First-principles data

| crystal | symmetry | system | functional | calculated EP at the smallest direct gap [eV] |
|---|---|---|---|---|
| Ba6P2NCl3 | C2/m | - | r2SCAN | 0.41 |
| Sn2GaBr5 | P2_1/c | - | r2SCAN+rVV10 | 0.00 |
| CsGaCl4 | I41/a | gap: HSE06, wavelength: 589, thickness: 500 | r2SCAN+rVV10 | 1.10 |
| Al2CaC2 | P-3m1 | - | r2SCAN | 0.52 |